We ran DFT (LDA) on a two-dimensional structure of Ge2SSe (remark: doubtful) and found that its electron affinity is 3.60 eV.

When a two-dimensional structure of Zr2SSe3 is calculated with rev-vdW-DF2, the electron affinity is 5.25 eV.

When a two-dimensional structure of SrPbPBr is calculated with PBEsol+D3 (remark: doubtful), the electron affinity is 4.58 eV.

We ran PBEsol+D3(BJ) on a sheet of TlGaSSe (remark: doubtful) and found that its electron affinity is 5.15 eV.

When a two-dimensional structure of Mg2SiSe6S (+1.5% biaxial strain in its plane) is calculated with DFT-r2SCAN (remark: doubtful: the cells may differ in a second way, such as a distortion that only some of them made, so their differences needn't come from the stated change), the electron affinity is 5.23 eV.

When a two-dimensional structure of GeCrTe3 is calculated with DFT-PBE, the electron affinity is 4.56 eV.

When a two-dimensional structure of GeSe (+3% biaxial strain in its plane) is calculated with DFT (LDA), the electron affinity is 3.82 eV.

We ran DFT-HSE06 on a sheet of SnSe and found that its electron affinity is 3.19 eV.

When a two-dimensional structure of GaS (+1% uniaxial strain in its plane, at right angles to a shortest lattice vector, other dimensions held) is calculated with DFT-PBE, the electron affinity is 4.03 eV.

We ran PBEsol+U on a two-dimensional structure of CuCl2 (-1.5% uniaxial strain in its plane, at right angles to a shortest lattice vector) (remark: doubtful: it relaxed to a cell whose proportions differ from the given one's by over 8%) and found that its electron affinity is 6.05 eV.

When a two-dimensional structure of GeSnSSe3 is calculated with DFT-HSE06 (remark: doubtful), the electron affinity is 5.57 eV.

We ran PBE0@PBE on a two-dimensional structure of CdBr2 and found that its electron affinity is 3.13 eV.